Calculated properties

Formula, Space group, System, Method, Result
cubic H₈P₂ClF, "F4̄3m, no. 216", -, PBEsol, average electron effective mass 0.74 m0
Cr4InTe8, F-43m, spins parallel, WC, net magnetization 0.85 Bohr magnetons per atom